compound & symmetry & case & functional & ionization potential [eV] \\
\hline
MgGa₂SiN₄(100) & I4̄2m, No. 121 & 11.4 Å thick layer & PBEsol+D3(BJ) & 5.77 \\
HfGeO₄(010) & P2₁2₁2, No. 18 & 10.0 Å thick layer & DFT (LDA) & 6.77 \\
YSO(110) & Cmce, No. 64 & 10.2 Å thick layer & DFT-r2SCAN & 4.37 \\
Ca₂Ge₃O₈(110) & C2/m, No. 12 & 10.3 Å thick layer & DFT-PBEsol & 6.43 \\
CaCl₂(101) & P4₂/mnm, No. 136 & 13.9 Å thick layer & DFT-PBEsol & 7.25 \\
Sn₂PtS₆ & C2/m, No. 12 & sheet, 2-layer-thick film & r2SCAN+D3(BJ) & 6.59 \\
KCN(010) & Cc, No. 9 & 8.7 Å thick layer & DFT-HSE06 & 7.22 \\
ordered Sn₀.₂₅Ge₀.₇₅(110) & I4̄2d, No. 122 & slab thickness 4.2 Å, H-passivated & r2SCAN+D3(BJ)+SOC & 5.02 \\
MgCN₂ & - & (11-20) film, about 8 Å thick, with cadmium in place of the outermost magnesium & HISS+SOC & 5.97 \\
ordered Ga₀.₇₅Al₀.₂₅As(112̄0) & P3m1, No. 156 & 6.0 Å thick layer & DFT-PBEsol & 5.38 \\
Sr3V2O8 & C2 & (100) surface, 4.4 Å film & DFT-HSE06 & 6.31 \\
ScAsSe(001) & Pnma, No. 62 & 9.0 Å thick layer & DFT-PBEsol & 4.53 \\